First-principles data

RbAsS6 (space group P21/m) by r2SCAN+rVV10 => elongation ratio of the Wulff shape 1.06, Wulff shape flatness 1.16, fractional area of the dominant set of symmetry-equivalent faces on the Wulff polyhedron 27 %, surface energy weighted by Wulff facet area fractions 0.17 J/m², formation energy E_f of 5 nm NPs -0.328 eV/atom, sphericity of the Wulff shape 0.92
Cu3Sc3Sb4 (space group I-43d) by HSE06 => calculated minimum direct band gap 0.63 eV, calculated E_gap with SO coupling 0.45 eV
CaGd4Bi4O13 (space group C2/m) by HSE06 => calculated energy gap 1.82 eV
Zr3ScO(3 1 0) slab (space group Pm-3m) by r2SCAN => surface energy σ 1.75 J/m²
AgBa3IO7 (space group Cmcm) by r2SCAN => mean atomic volume 16.4 A^3/atom
ScGdRb2O4 (space group Pbcm) by r2SCAN => crystal density 5.63 g cm⁻³, ΔE vs. competing phases 19 meV atom⁻¹, cohesive energy of the solid 5.49 eV/atom
Bi2LiNaTe2Se2 (space group R-3m) by r2SCAN+rVV10 => crystal density 6.39 g cm⁻³, ΔE vs. competing phases 36 meV atom⁻¹, cohesive energy of the solid 3.00 eV/atom
Ta12S7 (space group P2/c) by r2SCAN => formation energy -0.78 eV/atom